crystal	space group	case	theory	remark	result
AlPRu₂	#63	(100)-oriented surface, 4.6 Å film	SOGGA	doubtful: it includes the strain energy of another functional's geometry	specific surface energy 2.6 J/m2
Au₄Si	#121	-	r²SCAN	-	average volume per atom 18 Å³ per atom
AlMoTiW	#216	V_W⁰ center, 32-atom cell	GGA-PBEsol	-	DOS within ~0.4 eV of E_F 0.787 states/eV per atom
Ga₂In₃Se₂Te₃	#139	(100)-oriented surface, 6.2 Å film	GGA-PBEsol	-	⟨d_NN⟩ 2.803 Å; separation of the film's two opposite outermost atomic planes 4.620 Å; minimum atomic pair distance r_min 2.611 Å
Sr₅Zn₆	#12	Li_Zn center (site 3 of 3), 1 in 18	r²SCAN	-	DOS within ~0.4 eV of E_F 0.802 states/eV per atom
AlAsInSb	#156	(112̄0)-oriented surface, 4.3 Å film	HISS+SOC	-	electron affinity χ 3.5 eV
Au₃Pt	#47	(110)-oriented surface, 7.0 Å film	HSE	-	calculated VBM–CBM gap 0.0 eV
Pd₂PuSi₂	#139	(100)-oriented surface, 4.0 Å film	GGA-PBEsol	not the ground state	total magnetic moment per atom 1.1 Bohr magnetons per atom
BaO₁₂W₄	#229	P_O center, 1 in 24	BEEF-vdW	-	DOS within ~0.4 eV of E_F 0.191 states/eV per atom
BaMnP₂S₈	#147	-	HSEsol	-	total magnetic moment per atom 0.2 Bohr magnetons per atom
lithium oxide (Li₂O)	#136	(001)-oriented surface, 10.7 Å film	GGA-PBEsol	-	electron affinity χ 1.8 eV
AuGaSe₂	#121	-	GGA-PBEsol	without LO-TO splitting	highest Γ-point phonon frequency 250 cm^-1
Bi₂GeSe₅Sn	#8	(010)-oriented surface, 5.8 Å film	GGA-PBEsol	-	calculated minimum direct band gap 1.077 eV
Ca₂CuO₆Ru	#146	-	PBEsol+SOC	-	total magnetic moment per atom 0.1 Bohr magnetons per atom
Sc4Ru2GaSn	R-3m	Pb substituting for Sn, 1 in 4	r²SCAN	-	DOS within ~0.4 eV of E_F 0.485 states/eV per atom
Sr2AlNbO6	I4/m	neutral Sr vacancy, 40-atom cell, from the pure elements	GGA-PBEsol	-	E_f 8.6 eV